First-principles data

chlorine at the coincidence-lattice interface of iridium (111) with the nitrogen-terminated (0001) face of WC-type TaN (on the most open Ir position, 1 solute per 1.02 nm², 16:13 surface-cell ratio, 13.9° in-plane rotation, TaN under 2.7% and 2.7% strain) was studied in r2SCAN (remark: not checked against measurements; an idealized interface, with no sites tried inside the TaN; the solute relaxes over 1 Å off that site), where its dopant or impurity segregation energy, bulk Ir substitutional site as zero (negative if trapped) equals -3.92 eV.